First-principles data

Formula; Case; Theory; Remark; Result
amorphous SiO2 with 4.1 OH per 100 Å² of surface; "reaction [C4H10O2Si]H* + HfCp(NMe2)3 → [C4H10O2Si]Hf(C5H5)(NMe2)2* + HNMe2 (HfCp(NMe2)3 = (cyclopentadienyl)tris(dimethylamido)hafnium) at a full inhibitor layer of butyltrihydroxysilane (bound by Si(nBu)(OH)3 + H* → SiC4H11O2* + H2O; 2.8 per nm²), 1.45 nm² cell"; ωB97M-V//r2SCAN+rVV10; "not checked against measurements; one patch of a glass that a learned potential made; the slab has a lower form"; "reaction energy before product desorption, relative to the separated reactants -2.02 eV; reaction energy from the separated reactants to the separated products -1.41 eV"
amorphous MoO3, OH coverage 4.1 nm⁻² (native MoOx model); butanethiol adsorbed, 1.46 nm² cell; transition-state theory on optB88-vdW//r2SCAN+rVV10; "not checked against measurements; one patch of a glass that a learned potential made"; "activation energy of non-dissociative desorption at 250 °C (Arrhenius) 0.91 eV; log10 of the rate coefficient for molecular desorption in s⁻¹ at 150 °C 6.8; log10 of the rate coefficient for molecular desorption in s⁻¹ at 250 °C 8.9; log10 of the rate coefficient for molecular desorption in s⁻¹ at 350 °C 10.3; log10 of the rate coefficient for molecular desorption in s⁻¹ at 450 °C 11.3"